- hydroxylated α-Al2O3(0001), with 15.3 bridging OH per nm², band of the symmetric Hf-O stretch of O bonded to C and Hf (mixed with the motion of the slab's own bonds; one mode per cell) at the reacting site after the step O-H* + Hf(OMe)4 → O-Hf(OMe)3* + MeOH, 1.4 nm² cell: PBEsol (remark: not checked against measurements; the product may have lower forms; less sure, as it couples to atoms that were held; rough, from few k-points) integrated IR absorption intensity per cell, summed over both in-plane polarisations 64 km/mol
- amorphous In-Ga-Zn oxide (In:Ga:Zn = 2:2:1), O atom (neighbours Zn at 1.99 Å (which has 4 O), In at 2.12 Å (5 O), In at 2.21 Å (5 O), In at 2.25 Å (6 O)), defect-free, quenched sample 5, 1 eV broadening, energy scale calibrated to ZnO's measured peak: r2SCAN with half a core hole (remark: such values missed their lab check; a learned potential made the glass) O K-edge onset energy (σ = 0.25 Mb) 531.78 eV, O K-edge XAS centroid (528–548 eV) 538.30 eV, oxygen K-edge absorption peak energy (1st of 3 peaks) 534.3 eV, O K-edge XAS peak position (peak 2 of 3) 536.9 eV, energy of the 3rd of 3 peaks in the O K-edge XAS spectrum 539.8 eV
- wet-chemical oxidation of the Si-C bond in a SiOCH low-k dielectric (Si(OH)2F-CH3 cluster) by aqueous H2SO5, stepwise oxidation by 1 molar preassociated etchant with 3 added explicit waters: ωB97M-V/SMD//B3LYP-D4 (remark: this method missed its lab check; probably too high, as this functional overestimates saddles with a long O-O bond) second-TS electronic energy referenced to the separated reactants, C-O forms, Si-C breaks, O-O breaks and H transfer 91.2 kJ/mol
- orthorhombic (Pca2_1) ZrO2(001) ferroelectric capacitor with Ta-terminated TaC(111) electrodes at zero bias, 8 cation layers thick, TaC (NaCl structure) strained to the film's in-plane lattice, single-domain state, abrupt interfaces, polarization zero at cubic fluorite: RPBE on r2SCAN+rVV10 geometries (remark: not checked against measurements) out-of-plane electric field Ez inside the film (negative if antiparallel to P) 4.3 MV/cm